Within r2SCAN, a Cd2OS(110) slab in #122 (3.9 Å film) is found to have an ionization energy of 6.05 eV. a CoAs2O6(10-11) slab in #162 (12.1 Å film) was studied in EV93 (remark: not the ground state), where its ionization energy equals 5.98 eV. a RbLiZnO2(110) slab in #12 (12.7 Å film) was studied in r²SCAN+D4, where its ionization energy equals 3.47 eV. A neutral missing sulfur atom (V_S) in a sheet of ordered In0.25Ga0.75Se0.75S0.25 (48-atom cell) was studied in HSE06 (remark: doubtful), where its ionization energy equals 5.84 eV. Within rVV10, a freestanding sheet of SbSeCl in #11 (3 layers) is found to have an ionization energy of 6.03 eV. Within rVV10, a freestanding sheet of ordered Hf0.6Zr0.2Ti0.2Se2 in #8 (2 layers) is found to have an ionization energy of 5.57 eV. Within PBEsol, an ordered Sn0.25Ge0.75(110) slab in #25 (10.6 Å film, hydrogen-capped) is found to have an ionization energy of 4.51 eV. A niobium-on-tungsten substitution (Nb_W) in a sheet of tungsten difluoride dioxide (25% Nb) was studied in HSE06, where its ionization energy equals 10.04 eV.